Computed values

PBEsol gives an In(Ga)⁰ center in InGaMgO₄ in R3m (28 atoms per supercell, pure elements as reference) a defect formation energy of 1.4 eV.
RPBE predicts that ordered InSe₀.₇₅S₀.₂₅ in Pm has a reciprocal of the direction-averaged inverse hole effective mass of 0.187 m0.
vdW-DF-cx gives a PtPdSi₂(010) slab in Pmc2₁ (t_film = 6.1 Å) an electronic DOS in a window of about ±0.2 eV centered on the Fermi energy of 0.483 states/eV per atom.
PBEsol predicts that a Hᵢ⁰ center in TlInTe₅ in I4̄ (28 atoms per supercell, pure elements as reference) has a defect formation energy of 0.7 eV.